{"formula": "tetragonal Cs2 Mn2 Se4 Zn1", "sg": "P4_2/nnm", "xc": "r²SCAN+rVV10", "D_calc [g/cm3]": 4.87, "formation energy ΔEcp relative to the most competing phases [meV atom⁻¹]": 28, "atomisation energy per atom [eV/atom]": 3.49}
{"formula": "triclinic Cs4 Ni1 O5", "sg": "P-1", "xc": "r²SCAN+U", "formation energy from the elements [eV/atom]": -1.21}
{"formula": "tetragonal F2 Fe1 I2 Na1", "sg": "I4_122", "xc": "r²SCAN+U", "max. AM spin splitting [eV]": 0.63, "average altermagnetic (AM) splitting of opposite-spin bands [eV]": 0.062, "stabilization energy of the best altermagnetic state over the best non-altermagnetic state [meV per magnetic atom]": 2.5}
{"formula": "orthorhombic Cu1 Mn2 Se3", "sg": "Cmc2_1", "xc": "r²SCAN+rVV10", "largest atomic magnetic moment [Bohr magnetons]": 4.17, "magnetisation μ0M [T]": 0.76, "absolute DOS spin polarization at EF [%]": 100, "E(lowest non-FM order) − E(FM) [meV per magnetic atom]": 22}
{"formula": "orthorhombic Cl3 Cs1 Pb1", "sg": "Pnma", "xc": "r²SCAN+rVV10", "D_calc [g/cm3]": 4.56, "formation energy ΔEcp relative to the most competing phases [meV atom⁻¹]": 7, "atomisation energy per atom [eV/atom]": 3.39, "observed": "density 4.24 g/cm³ (orthorhombic, 298 K)"}
{"formula": "orthorhombic Li1 Mn1 O4 V1", "sg": "Imma", "xc": "r²SCAN+rVV10", "largest atomic magnetic moment [Bohr magnetons]": 3.98, "magnetisation μ0M [T]": 0.00, "E(lowest non-FM order) − E(FM) [meV per magnetic atom]": -32}
{"formula": "hexagonal Ni1 Sc6 Te2", "sg": "P-62m", "xc": "r2SCAN meta-GGA", "formation energy from the elements [eV/atom]": -0.74}
{"formula": "Cs2NaWCl6", "sg": "Fm-3m", "xc": "r²SCAN+rVV10", "volume [Å3/atom]": 27.5}
{"formula": "alpha-AgF2", "sg": "Pbca", "case": "bands: r2scan", "xc": "r2SCAN meta-GGA", "frontier d-band width [eV]": 1.69, "largest hopping integral in the frontier d bands [eV]": 0.190, "number of dimensions spanned by the strong hopping paths": 2, "spread in frontier d-orbital energies εd [eV]": 0.00}
{"formula": "trigonal C2 Ca1", "sg": "P3_121", "xc": "r2SCAN meta-GGA", "net spin moment [μB per atom]": 0.00}
{"formula": "trigonal Cl7 Se1 V3", "sg": "P3m1", "xc": "r²SCAN+U+rVV10", "D_calc [g/cm3]": 3.20, "formation energy ΔEcp relative to the most competing phases [meV atom⁻¹]": 63}
{"formula": "tetragonal Al2 O7 Sr1 Y2", "sg": "I4/mmm", "xc": "r2SCAN meta-GGA", "D_calc [g/cm3]": 5.39, "formation energy ΔEcp relative to the most competing phases [meV atom⁻¹]": 1, "atomisation energy per atom [eV/atom]": 6.64}
{"formula": "hexagonal Pb15 S3 Ta2", "sg": "P-6m2", "xc": "r²SCAN+rVV10", "volume [Å3/atom]": 27.0}
{"formula": "SrMg2P2", "sg": "I4/mmm", "xc": "LAK", "D_calc [g/cm3]": 2.90}
{"formula": "ErTi2B6", "sg": "P6/mmm", "xc": "DFT (PBE)", "remark": "4f moments left out", "net spin moment [μB per atom]": 0.00}
{"formula": "hexagonal Ni1 Sn1 Sr8", "sg": "P-6m2", "xc": "r2SCAN meta-GGA", "volume [Å3/atom]": 48.6}
{"formula": "rhombohedral Br6 Se3 W1", "sg": "R-3", "xc": "r²SCAN+rVV10", "D_calc [g/cm3]": 4.81, "formation energy ΔEcp relative to the most competing phases [meV atom⁻¹]": 28, "atomisation energy per atom [eV/atom]": 2.89}
{"formula": "hexagonal P1 Pt1 Th1", "sg": "P-6m2", "xc": "DFT (PBEsol)", "resistivity of a square wire of width 8 nm at 300 K [micro-ohm cm]": 42.6}
{"formula": "cubic O3 Ra1 Re1", "sg": "Pm-3m", "xc": "r2SCAN meta-GGA", "D_calc [g/cm3]": 11.19, "formation energy ΔEcp relative to the most competing phases [meV atom⁻¹]": 72, "atomisation energy per atom [eV/atom]": 5.70}
{"formula": "orthorhombic I4 Rb2 Sn1", "sg": "Cmce", "xc": "HSE06 hybrid DFT", "calculated minimum direct band gap [eV]": 1.52}
{"formula": "monoclinic B2 Li5 N4 Na1", "sg": "P2/c", "xc": "r2SCAN meta-GGA", "volume [Å3/atom]": 9.8}
{"formula": "orthorhombic B4 Nb3", "sg": "Immm", "xc": "DFT (PBE)", "D_calc [g/cm3]": 7.27, "formation energy ΔEcp relative to the most competing phases [meV atom⁻¹]": -5, "atomisation energy per atom [eV/atom]": 7.36, "density of states at the Fermi energy [per eV per atom]": 0.30, "observed": "density 7.277 g/cm³ (X-ray density)"}
{"formula": "rhombohedral Al2 Lu1 Zr1", "sg": "R3m", "xc": "r2SCAN meta-GGA", "net spin moment [μB per atom]": 0.00}
{"formula": "tetragonal Ni4 Sc4 Si7", "sg": "I4/mmm", "xc": "r2SCAN meta-GGA", "volume [Å3/atom]": 14.1}